Calculated properties

MoF6-then-SiH2I2 thermal ALD of MoSi2 on Mo/Si-terminated tetragonal MoSi2 (110), doses: 10 Pa for 2 s then 100 Pa for 10 s, with 5 s purges / a mean-field microkinetic model on optB88-vdW//rev-vdW-DF2 (worse than guessing on published processes) (remark: this model missed its lab check; some by-products' volatility is assumed; saturation is unsure, as dense layers rebuild the surface; self-limited growth; the amount may depend on the film's assumed reach) / net GPC (Mo, 400 °C) 9.3 atoms/nm² / net GPC (Si, 400 °C) 19 atoms/nm²
thermal atomic layer deposition of Mo on Mo(111) from MoCl4 and B2H6, with MoCl4 dosed first, doses: 10 Pa for 2 s then 100 Pa for 10 s, with 5 s purges / a mean-field microkinetic model on RPBE//rev-vdW-DF2 (worse than guessing on published processes) (remark: this model missed its lab check; saturation is unsure, as dense layers rebuild the surface; self-limited growth) / net GPC (Mo, 400 °C) 16 atoms/nm²
thermal ALD of Mo2N on Mo/N-terminated β-Mo2N(001) from MoO2Cl2, then (CH3)2NNH2, doses: 10 Pa for 2 s then 100 Pa for 10 s, with 5 s purges / a mean-field microkinetic model on rev-vdW-DF2 (worse than guessing on published processes) (remark: this model missed its lab check; the model lacks some of a nitride's states, so a lack of growth may be false; saturation is unsure, as dense layers rebuild the surface; no growth of Mo2N, with solid C favoured; that may be false, as this functional puts deposition too far uphill) / net GPC (Mo, 300 °C) 0.00 atoms/nm² / net GPC (N, 300 °C) 0.00 atoms/nm² / net GPC (Mo, 400 °C) 0.022 atoms/nm² / net GPC (N, 400 °C) 0.022 atoms/nm²
thermal ALD of Mo5Si3 on Si-terminated Mo5Si3(110) using MoI4 and then SiH3Cl, doses: 10 Pa for 2 s then 100 Pa for 10 s, with 5 s purges / a mean-field microkinetic model on RPBE//rev-vdW-DF2 (worse than guessing on published processes) (remark: this model missed its lab check; growth from the precursor alone may be false; some by-products' volatility is assumed; unlimited, CVD-like growth from an endless supply of gas, off the film's composition) / net GPC (Mo, 400 °C) 4.1 atoms/nm² / net GPC (Si, 400 °C) 8.3 atoms/nm²